Calculated properties

At the DFT-r2SCAN level, Rh₄Cu₃Ag₂ (space group Imm2) shows an average nearest-neighbor distance around Ag (CN = 12) of 2.729 Å.
According to DFT-PBEsol, Mn₂Pd₃Ag₆ (space group C2/m) has an average nearest-neighbor distance around Ag (CN = 12) of 2.804 Å.
According to DFT-r2SCAN, Ag₂Au₃In (space group C2) has an average nearest-neighbor distance around Ag (CN = 12) of 2.946 Å and an average nearest-neighbor distance around Au (CN = 12) of 2.945 Å.
At the DFT-r2SCAN level, Ni3Al2AgCu9 (space group Cm) shows an average nearest-neighbor distance around Ag (CN = 12) of 2.614 Å and an average nearest-neighbor distance around Al (CN = 12) of 2.593 Å.
According to DFT-PBEsol, Au₉Cu₂Ag (space group Cmmm) has an average nearest-neighbor distance around Ag (CN = 12) of 2.797 Å.
At the DFT-PBEsol level, IrNi₆Cu₂Ag₃ (space group Immm) shows an average nearest-neighbor distance around Ag (CN = 12) of 2.601 Å.
According to DFT-r2SCAN, Li10ZnAgCu2 (space group C2) has an average nearest-neighbor distance around Ag (CN = 12) of 2.792 Å and an average nearest-neighbor distance around Zn (CN = 12) of 2.792 Å.
According to DFT-r2SCAN, Ir₂Ag₃PtNi₂Al₈ (space group Amm2) has an average nearest-neighbor distance around Ag (CN = 12) of 2.779 Å.
At the DFT-PBEsol level, Pd6CuAg3Sb2 (space group Cm) shows an average nearest-neighbor distance around Ag (CN = 12) of 2.825 Å and an average nearest-neighbor distance around Cu (CN = 12) of 2.794 Å.
According to DFT-r2SCAN, PtAg₅ (space group C2/m) has an average nearest-neighbor distance around Ag (CN = 12) of 2.881 Å.
According to DFT-r2SCAN, NiCu₃Ag₃Zn (space group Amm2) has an average nearest-neighbor distance around Ag (CN = 12) of 2.716 Å.
According to DFT-r2SCAN, Zr₄Ti₄CuAg₃ (space group Cm) has an average nearest-neighbor distance around Ag (CN = 12) of 2.987 Å and an average nearest-neighbor distance around Cu (CN = 12) of 2.964 Å.
At the DFT-r2SCAN level, PtAgHg₃Cu₃ (space group Pmmm) shows an average nearest-neighbor distance around Ag (CN = 12) of 2.826 Å.
At the DFT-r2SCAN level, Zr₂V₂CuAg₃Ga₈ (space group Fmm2) shows an average nearest-neighbor distance around Ag (CN = 12) of 2.834 Å.